RhLaF6 (space group R-3)
functional: AM05
remark: doubtful: it relaxed to a cell whose proportions differ from the given one's by over 8%
volume: 15 A^3/atom

RaLi4Sb2 (space group R-3m), -0.5% biaxial strain in the (0001) plane
functional: HSEsol
lowest zone-center optical phonon frequency (negative if imaginary): 61.62 1/cm

Sr3Zn (space group P4/mmm)
functional: PET-OMAD-S (machine-learned potential)
volume: 39 A^3/atom

SrO (space group P63/mmc), started as P63/mmc
functional: RPA@r2SCAN
energy difference ΔE vs. the rock salt (B1) structure: 96.44 meV per atom